First-principles data

cubic SrS(100)/cubic Y2O3(110) heterointerface by r²SCAN+rVV10 with HSE06 band edges → valence band discontinuity ΔE_v (positive if higher in SrS) 1.31 eV, conduction band discontinuity ΔE_c (positive if higher in SrS) -0.953 eV
trigonal Pr2O2S(0001)/trigonal Pr2O3(0001) interface by r²SCAN+rVV10 → separation work 2.12 J/m², shortest nearest-neighbour distance across the interface 2.43 Å, interface dipole potential step ΔV 0.0994 eV